{"formula": "C-doped Σ9 (114)[1-10] symmetric tilt grain boundary in bcc W", "case": "most stable interstitial site, one solute atom per 0.85 nm²", "xc": "DFT (r2SCAN)", "remark": "this method missed its lab check", "segregation energy relative to an interstitial site in bulk W (negative = favorable segregation) [eV]": -3.21}